Calculated properties

Formula, System, Method, Remark, Result
gaseous RhCl2Br, name: bromodichlororhodium, PBE0-D3(BJ)//ωB97X-D3(BJ), a ground state's spin is unsure, electronic energy of the triplet relative to the singlet -0.17 eV; electronic energy of the quintet relative to the singlet 0.15 eV
gaseous TaCl3(OH)⁻, "singlet, anion of: trichloro(hydroxo)tantalum", PBE0-D3(BJ)//ωB97X-D3(BJ), -, electronic energy of the triplet relative to the singlet 0.07 eV
gaseous PtMe⁺, "singlet, cation of: methylplatinum", ωB97M-V//ωB97X-D3(BJ), spin-contaminated; lacks the spin-orbit correction, electronic energy of the triplet relative to the singlet 0.27 eV
gaseous Ru(O2CH)3⁻, "singlet, anion of: tris(formato)ruthenium", r2SCAN-D4//ωB97X-D3(BJ), -, electronic energy of the triplet relative to the singlet 0.21 eV
gaseous VOBr2⁺, "singlet, cation of: dibromooxovanadium", B2GP-PLYP-D3(BJ)//ωB97X-D3(BJ), -, electronic energy of the triplet relative to the singlet 1.54 eV
gaseous HfCp2(OMe)⁻, "singlet, anion of: bis(cyclopentadienyl)(methoxo)hafnium", r2SCAN-D4//ωB97X-D3(BJ), more diffuse functions might bind the anion more; the ion is at best metastable, electronic energy of the triplet relative to the singlet 0.31 eV
gaseous MoCp(CO)2⁻, "singlet, anion of: dicarbonyl(cyclopentadienyl)molybdenum", r2SCAN-D4//ωB97X-D3(BJ), -, electronic energy of the triplet relative to the singlet 0.11 eV
gaseous Ni(acac)2, name: bis(acetylacetonato)nickel, PBE0-D3(BJ)//ωB97X-D3(BJ), a ground state's spin is unsure, electronic energy of the triplet relative to the singlet 0.01 eV